Calculated properties

CpNiNO/Al(CH$_3$)$_3$ thermal ALD of Ni$_2$Al$_3$ on Al-terminated Ni$_2$Al$_3$(10$\bar{1}$1), doses: 10 Pa for 2 s then 100 Pa for 10 s, with 5 s purges / a mean-field microkinetic model on rev-vdW-DF2 (worse than guessing on published processes) (remark: this model missed its lab check; growth from the precursor alone may be false; the model has no sink for the precursor's carbon, so any that stays limits growth; no growth of Ni2Al3, with solid C favoured; that may be false, as this functional puts deposition too far uphill) / net per-cycle Al growth at 200 °C: 0.00 atoms/nm² / net per-cycle Ni growth at 200 °C: 0.00 atoms/nm² / net per-cycle Al growth at 300 °C: 0.00 atoms/nm² / net per-cycle Ni growth at 300 °C: 0.00 atoms/nm²
thermal ALD of ZrAl3 on Al-terminated D023-ZrAl3(110) from ZrBr4, then Al(CH3)2Cl, then H2, doses: 10 Pa for 2 s then 100 Pa for 10 s then 100 Pa for 10 s, with 5 s purges / a mean-field microkinetic model on RPBE//rev-vdW-DF2 (worse than guessing on published processes) (remark: this model missed its lab check; saturation is unsure, as dense layers rebuild the surface; no growth of ZrAl3; that may be false, as this functional puts deposition too far uphill) / net per-cycle Al growth at 100 °C: 0.00 atoms/nm² / net per-cycle Zr growth at 100 °C: 0.00 atoms/nm²
thermal ALD of RuAl on Al-terminated RuAl(100) from RuCl4, then Al(CH3)3, doses: 10 Pa for 2 s then 100 Pa for 10 s, with 5 s purges / a mean-field microkinetic model on optB88-vdW//rev-vdW-DF2 (worse than guessing on published processes) (remark: this model missed its lab check; growth from the precursor alone may be false; saturation is unsure, as dense layers rebuild the surface; unlimited, CVD-like growth from an endless supply of gas, off the film's composition, with solid C favoured; the co-reactant alone keeps depositing its own metal; not yet steady) / net per-cycle Al growth at 400 °C: 12 atoms/nm² / net per-cycle Ru growth at 400 °C: 4.2 atoms/nm²
thermal atomic layer deposition of Al$_3$Ti from sequential pulses of Ti(CH$_3$)Cl$_3$ and AlH$_3$(N(CH$_3$)$_3$) on the Al-terminated Al$_3$Ti(110) surface, doses: 10 Pa for 2 s then 100 Pa for 10 s, with 5 s purges / a mean-field microkinetic model on rev-vdW-DF2 (worse than guessing on published processes) (remark: this model missed its lab check; growth from the precursor alone may be false; the model has no sink for the precursor's carbon, so any that stays limits growth; saturation is unsure, as dense layers rebuild the surface; the cycles deposit an excess of the co-reactant's metal, off the film's composition, with solid Al4C3 favoured; the co-reactant alone keeps depositing its own metal) / net per-cycle Al growth at 100 °C: 210000 atoms/nm² / net per-cycle Ti growth at 100 °C: 0.66 atoms/nm²